DFT results

monoclinic MgZr₂N (space group C2/m)
functional: DFT (PBEsol)
average DOS within approximately ±0.4 eV of the Fermi level: 0.599 states/eV per atom

trigonal Ti₃HfAl₈ (space group P3m1)
functional: BEEF-vdW
average DOS within approximately ±0.4 eV of the Fermi level: 0.480 states/eV per atom

trigonal Hg₃Ga₃S₃Te₂Se (space group P31m)
functional: HSE06+D3(BJ)
average DOS within approximately ±0.4 eV of the Fermi level: 0.179 states/eV per atom

tetragonal Sc₂RuIr (space group P4/mmm)
functional: revTPSS
average DOS within approximately ±0.4 eV of the Fermi level: 0.517 states/eV per atom

TaFeNiAl (space group I-4m2)
functional: optB86b-vdW
average DOS within approximately ±0.4 eV of the Fermi level: 0.802 states/eV per atom
spin polarization near EF: 0.46 %
largest local spin magnetic moment μ_spin: 0.810 Bohr magnetons

paramontroseite VO2 (space group Pnma), +2% biaxial strain in the (001) plane
functional: DFT (PBEsol)
average DOS within approximately ±0.4 eV of the Fermi level: 0.557 states/eV per atom
spin polarization near EF: 89.52 %
largest local spin magnetic moment μ_spin: 0.854 Bohr magnetons
E(ε) − E(0): 5.676 meV atom⁻¹
average in-plane stress (σxx + σyy)/2 (tensile > 0): 4.247 GPa

Ti2Au2InGa3 (space group Fmmm)
functional: DFT (r2SCAN)
average DOS within approximately ±0.4 eV of the Fermi level: 0.473 states/eV per atom
Γ-point frequency of the computational cell's topmost phonon branch: 262.9 1/cm
mixing enthalpy with respect to P4/mmm TiAuIn₂ and P4/mmm TiAuGa₂: 30.26 meV atom⁻¹

tetragonal Pd₆Au₂Zn₃Cd (space group I4mm)
functional: DFT (PBEsol)
average DOS within approximately ±0.4 eV of the Fermi level: 0.257 states/eV per atom

orthorhombic MoW₃Ge₈ (space group Immm)
functional: DFT (PBEsol)
average DOS within approximately ±0.4 eV of the Fermi level: 0.269 states/eV per atom
Γ-point frequency of the computational cell's topmost phonon branch: 268.8 1/cm
mixing enthalpy with respect to I4/mmm WGe₂ and I4/mmm MoGe₂: -1.008 meV atom⁻¹

orthorhombic LaAgPt₂Zn₂ (space group Cccm)
functional: rev-vdW-DF2
average DOS within approximately ±0.4 eV of the Fermi level: 0.447 states/eV per atom

L12 TiPd₃
functional: hybrid DFT (HSE06)
average DOS within approximately ±0.4 eV of the Fermi level: 0.547 states/eV per atom
Γ-point frequency of the computational cell's topmost phonon branch: 255.0 1/cm

tetragonal HfGeSe₄ (space group I4₁/a), -1.2% [100] uniaxial strain
functional: r2SCAN+D3(BJ)
average DOS within approximately ±0.4 eV of the Fermi level: 0.221 states/eV per atom

orthorhombic Pt₂SiGe (space group Pmc2₁)
functional: r2SCAN+SOC
average DOS within approximately ±0.4 eV of the Fermi level: 0.244 states/eV per atom
mixing enthalpy with respect to Pnma PtSi and Pnma PtGe: 14.81 meV atom⁻¹

monoclinic ScTe₂ (space group C2/m)
functional: hybrid DFT (HSE06)
average DOS within approximately ±0.4 eV of the Fermi level: 0.267 states/eV per atom

tetragonal Nb₃CuAg (space group I4mm)
functional: hybrid DFT (HSE06)
average DOS within approximately ±0.4 eV of the Fermi level: 0.465 states/eV per atom
mixing enthalpy with respect to I4/mmm Nb₃Cu₂ and I4/mmm Nb₃Ag₂: 6.708 meV atom⁻¹

L12 Cu₃Al
functional: hybrid DFT (HSE06)
average DOS within approximately ±0.4 eV of the Fermi level: 0.247 states/eV per atom